Calculated properties

freestanding (001)-oriented HfO2 thin film 12 cation layers thick, cut from the ferroelectric orthorhombic Pca2_1 phase, polar axis c, with 1 × (F⁻ added on the positive face and O replaced by F on the negative face) per 26 Å² cell
functional: r²SCAN+rVV10
remark: not checked against measurements
surface energy per unit area (mean of both faces, relative to the crystal and free HF and H2O at 0 K): 1.38 J m-2
excess energy over the bulk monoclinic (P21/c) polymorph and free HF and H2O molecules at 0 K: 233.3 meV per cation
E_rel of the parent crystal (reference: bulk monoclinic P21/c): 44.8 meV per cation
vacuum level difference between the polar faces (positive minus negative): -0.41 eV

freestanding (001)-oriented tetragonal Hf0.5Zr0.5O2 (P42/nmc) thin film with a thickness of 6 cation layers, indexed on a 3.6 × 3.6 × 5.2 Å cell, Hf and Zr in alternate planes, 2×1 cell, bare
functional: one-shot HSE06 on r²SCAN+rVV10 orbitals and geometries
remark: not checked against measurements; it may have no barrier to the lower form; only metastable
surface energy per unit area (mean of both faces): 1.30 J m-2
energy with respect to the bulk monoclinic (P21/c) phase: 471.4 meV per cation

freestanding ZrO2 membrane with (011) faces and 7 cation layers, derived from the monoclinic P21/c polymorph, bare
functional: PBEsol on r²SCAN+rVV10 geometries
remark: not checked against measurements
surface energy per unit area (mean of both faces): 1.64 J m-2
energy with respect to the bulk monoclinic (P21/c) phase: 553.2 meV per cation
size of the vacuum-level shift from one face to the other: 0.37 eV

free-standing (112)-oriented anatase TiO2 film (I41/amd, 6 cation layers thick), with 1 × (O replaced by NH) on each face per 29 Å² cell
functional: one-shot HSE06 on r²SCAN+rVV10 orbitals and geometries
remark: not checked against measurements
surface energy per unit area (mean of both faces, relative to the crystal and free NH3 and H2O at 0 K): 1.43 J m-2
reaction energy ΔE per replacement of O with NH on the pristine film, consuming NH3 and releasing H2O (negative if favourable): 1.038 eV